Simulation summary

| crystal | space group | functional | volume per atom [Å³/atom] |
|---|---|---|---|
| La4Co3In16 | P4/mmm | r²SCAN | 23.9 |
| Ca3GdSb3 | Cc | r2SCAN+rVV10 | 29.6 |
| Co2Mn3Cr3O16 | Cm | r2SCAN+U | 10.0 |
| Nb2NiZn3 | P63/mmc | r²SCAN | 14.2 |